Computed values

Task: estimate the LAK on r2SCAN geometries result for an O atom (bonded to 1 Ga and 3 Zn at 1.94 to 2.11 Å) in melt-quenched amorphous InGaZnO4 (quench rate 270 K/ps) (undefected host, quenched structure no. 7) (remark: such values missed their lab check; a learned potential made the glass).
Answer: C_Q(¹⁷O) -2.33 MHz

Task: estimate the r2SCAN+rVV10 result for W(NtBu)2(NMe2)2 adsorbed on bare monoclinic HfO2(-111) (undissociated, 0.57 molecules/nm²).
Answer: deformation energy of the surface 0.73 eV, adsorbate deformation energy 1.82 eV, interaction energy between the distorted adsorbate and distorted surface -5.62 eV and nonlocal dispersion contribution to the adsorption energy -1.28 eV

Task: estimate the rev-vdW-DF2 result for an ordered monolayer of the thiol C12H10S (R-SH → RS* + H*, R = biphenyl-4-yl, H* on a surface anion) on pristine α-Al2O3(0001) (remark: this kind of calculation missed its lab check).
Answer: energetically most favorable coverage on a per-molecule basis (out of 2.56, 3.41 and 5.11) 3.41 molecules/nm²

Task: estimate the r2SCAN+rVV10 result for one H2 molecule in hydrogenated amorphous silicon nitride (SiN:H) with 20% H (modelled as Si44N62H26) (at one cell's lowest site, centred 2.37 Å from the nearest atom of the undisturbed glass, closest contact H to H 2.38 Å, at rest) (remark: the glass is a bond-switching model).
Answer: net molecular charge (Bader) -0.01 e, intramolecular bond distance 0.749 Å, max. atomic displ. (host atoms) 0.03 Å and distortion energy of the glass matrix 0.00 eV